Calculated properties

H-terminated Si(110) (apart from the reaction site), band of the bend of SiH bonded to three Si (4 modes per cell) at the reacting site after the step PH3(g) → PH2* + H* (at two bonded surface atoms (bare Ge and bare Ge)), cell area 1.3 nm² / rev-vdW-DF2 (remark: not checked against measurements; the product may have lower forms) / IR intensity per cell with the field normal to the surface: 0.9 km/mol
Co(iPr-DAD)2/purge/SiHCl3/purge/H2/purge cycle for thermal ALD of CoSi2 on Co/Si-terminated CoSi2(110), doses: 10 Pa for 2 s then 100 Pa for 10 s then 100 Pa for 10 s, with 5 s purges, iPr-dad: 1,4-diisopropyl-1,4-diazabutadiene / a mean-field microkinetic model on rev-vdW-DF2 (worse than guessing on published processes) (remark: this model missed its lab check; the model has no sink for the precursor's carbon, so any that stays limits growth; some by-products' volatility is assumed; no growth of CoSi2, with solid C favoured; that may be false, as this functional puts deposition too far uphill) / net GPC (Co, 400 °C): 0.043 atoms/nm² / net GPC (Si, 400 °C): 0.021 atoms/nm²
InP (indium monophosphide), complex of C incorporated on the P sublattice and C incorporated on the P sublattice (C(P)–C(P)), charge +2, Cs symmetry, local vibrational mode: the 2nd highest of 5, in a phonon gap / r2SCAN meta-GGA (remark: its lab check passed, but had no case like this) / ν_harm: 249 cm⁻¹ / harmonic wavenumber for a supercell of 64 lattice sites with single-k-point sampling: 250 cm⁻¹ / harmonic vibrational frequency with carbon-13 substituted for both of the defect's carbon-12 atoms: 242 cm⁻¹
α-quartz germanium(IV) oxide (P3121, #152), complex of an O vacancy defect and F incorporated on the O sublattice (Vac(O)–F(O)), charge state +1 / r2SCAN meta-GGA / q_Bader(O) for one atom 4.4 Å from the defect center: -1.25 e / q_Bader(Ge) for one atom 4.4 Å from the defect center: 2.49 e / average partial charge from Bader analysis of 2 oxygen atoms 4.5 Å away from the defect center: -1.26 e / q_Bader(Ge) for one atom 4.5 Å from the defect center: 2.50 e / q_Bader(O) for one atom 5.2 Å from the defect center: -1.25 e
interstitial H near the interface of Si3N4 on the polar faces of GaN, 4.7 Å into the amorphous Si3N4 from interface 2, the N face, (000-1), of GaN against Si3N4, bonded to 1 N at charge +1, bonded to 1 Si at charge -1 / HSE06 hybrid DFT (remark: one site in one model) / net magnetic moment (spin only) in charge state -1: 0.00 Bohr magnetons / nearest-neighbor distance of the H atom, to Si, charge state -1: 1.437 Å / IAO partial charge on H (charge state -1): -0.17 e
amorphous GeS2, reaction Ge-S + HBr → Ge-Br + H-S of one molecule with one Ge-S bond, at one 2.27 Å bond picked as typical, with the attacked Ge bonded to 4 S, and the leaving S to 2 Ge at an angle of 82° to the bond / rev-vdW-DF2 on r2SCAN+rVV10 geometries (remark: barely checked against measurements; a learned potential made the glass; probably about 0.2 eV too low, to judge by coupled cluster on molecules) / saddle-point energy (isolated molecule + pristine glass taken as zero): 0.59 eV / activation energy relative to the molecule's lowest-energy state next to the bond: 0.93 eV
BN, recoiling B atom, hexagonal BN structure, bonded to 3 N, 192-atom cell at 0 K, at r2SCAN+rVV10's lattice, kicked along [-0.46 -0.54 1 -0.4], 46° from pointing at a bonded neighbour, on a line that passes 1.0 Å from the N atom 1.0 Å ahead, one trajectory after a recoil of 24.8 eV / r2SCAN molecular dynamics / E_pot(t = 2.14 fs) − E_pot(perfect crystal): 3.43 eV / E_pot(t = 3.22 fs) − E_pot(perfect crystal): 6.09 eV / E_pot(t = 4.95 fs) − E_pot(perfect crystal): 8.00 eV / E_pot(t = 6.88 fs) − E_pot(perfect crystal): 9.64 eV / E_pot(t = 10.43 fs) − E_pot(perfect crystal): 13.71 eV / E_pot(t = 15.55 fs) − E_pot(perfect crystal): 17.23 eV
Fe segregated to the coincidence interface between Mo(001) and TiN(001), Γ = 1/0.79 atoms/nm², 8:9 interface supercell, twisted by 45°, TiN lattice strained -0.7% and -0.7% / RPBE (remark: the same calculation in r2SCAN missed its lab check; an idealized interface, with no sites tried inside the TiN) / Rice-Wang strengthening energy per solute atom (positive = strengthening, negative = embrittling), solute remaining on the Mo surface: 0.90 eV
gas-phase ion-pair formation e⁻ + Co(NH2)(cod) → Co(cod)⁺ + NH2⁻ + e⁻, cod: 1,5-cyclooctadiene / PBE0-D3(BJ)//ωB97X-D3(BJ) (remark: not checked against measurements) / minimum energy thermochemically required for the reaction at 0 K: 7.92 eV
aqueous-phase scission of the cadmium–selenium bond in Cd(OH)(H2O)2-SeH (a molecular model for CdSe) by H3PO4, 3 addl. explicit H2O, 1 M etchant, alt. path (not lowest found), ligand association at the metal first / ωB97M-V/C-PCM//B3LYP-D4 (remark: this method missed its lab check; the metal has fewer neighbors than in many solids, so may react far more easily than its film; the metal may hold too few waters; ωB97M-V's barriers on metals are below measured ones) / effective activation Gibbs energy at 25 °C (maximum rise above the lowest preceding minimum, reactants included): 50.2 kJ mol⁻¹
tetragonal TaAl3 (tantalum trialuminide) (I4/mmm, #139), D0_22, uniaxial-stress compression along [100], lateral stresses relaxed to zero / r2SCAN meta-GGA / true compressive stress at 11% compression: 21.4 GPa / true compressive stress at 11.6% compression: 21.4 GPa / true compressive stress at 12% compression: 21.3 GPa / true compressive stress at 12.5% compression: 21.0 GPa / true compressive stress at 13% compression: 20.3 GPa / true compressive stress at 14% compression: 16.7 GPa
TiN(111) with one monolayer of O continuing the lattice at the next N sites, every third O carrying H, band of the Si-O stretch of O bonded to Si and three Ti (mixed with the symmetric Ti-O stretch of O bonded to Si and three Ti; one mode per cell) at the reacting site after the step O-H* + SiMe3(NMe2) → O-SiMe3* + HNMe2, cell area 0.9 nm² / r2SCAN+rVV10 (remark: an idealized termination; the product may have lower forms) / bond length averaged over the stretching bonds: 1.719 Å / axial component of the bond's Cartesian interatomic force constant: 13.4 eV/Å² / band composition (share of the assigned motion): 65 %